Within r2SCAN, Mg14AgAl (P4/mmm) is found to have a K$_0$ of 44 GPa.

MgNa$_2$Br$_4$ (Cmmm, orthorhombic) was studied in HSE06, where its calculated lowest direct bandgap equals 5.48 eV.

AgAuTeSe3 (P21/m) was studied in r²SCAN+rVV10, where its total magnetic moment per atom equals 0.00 μB/atom.

hafnium indium carbide MAX phase (10-10) was studied in PBEsol, where its E$_{vac}$ − E$_F$ equals 3.96 eV.

Within r2SCAN, CoFe$_2$ (213) (I4/mmm, tetragonal) is found to have a surface energy of 2.90 J/m2.

An O vacancy in perovskite lanthanum lutetium oxide was studied in the study of a defect in HSE06 (with r²SCAN's lattice and size correction), where its HSE06 donor ionization energy equals 2.27 eV, its HSE06 defect acceptor level above the VBM equals 5.51 eV and its deepest defect level from the nearest band edge (HSE06) equals 3.14 eV.

Within r2SCAN, TiCu$_4$S$_4$ (I-42m, tetragonal) is found to have a volume of 17.2 Å³/atom.

LuGa32Al15O72 (P3) was studied in r2SCAN, where its formation energy from the elements equals -2.47 eV/atom.

Sn$_4$RhNi (211) (I422, tetragonal) (spin-unpolarized) was studied in r2SCAN, where its surface energy equals 0.75 J/m2.

O'3-sodium nickel oxide (10-1) (on: anion, u: Ni 5) was studied in r²SCAN+U with 5 eV on Ni, where its anion-site hydrogen adsorption energy ΔE$_{ads}$ equals -1.23 eV.

Bi$_3$O$_2$Se$_3$ (001) (I4/mmm, tetragonal) was studied in band alignment in G0W0 (on r²SCAN's bands), where its IP (G0W0) equals 5.75 eV and its EA (G0W0) equals 4.72 eV.

Within r2SCAN, RuCo$_3$Ce$_2$ (R-3m, rhombohedral) is found to have a K$_0$ of 122 GPa.